(2×2)-O_hcp/Ru(0001) at θ_O = 0.25, C atom (in C2H5Zn; bonded to 2 H, C and Zn) of the adsorbed product of the step ZnEt2 → ZnEt* + Et*, coverage 0.99 per nm² by r2SCAN on r2SCAN+rVV10 geometries (remark: the product may have lower forms) => ground-state partial charge on C from Bader analysis -0.32 e, Bader charge on C in the core-hole state, including the charge of the hole -1.12 e, adsorbate Bader electron gain in the core-hole state (overstates charge transfer) 0.64
hydroxylated α-cristobalite SiO2(101) (single silanols, 4.9 OH/nm²), C atom (bonded to 3 H and C; one of 5 alike) of intact adsorbed Ta(OEt)5, coverage 0.61 per nm² by r2SCAN on r2SCAN+rVV10 geometries => ground-state partial charge on C from Bader analysis -0.02 e, Bader charge on C in the core-hole state, including the charge of the hole -1.10 e, adsorbate Bader electron gain in the core-hole state (overstates charge transfer) 0.05, range (max − min) of C 1s shifts over like atoms in the initial-state approximation 0.32 eV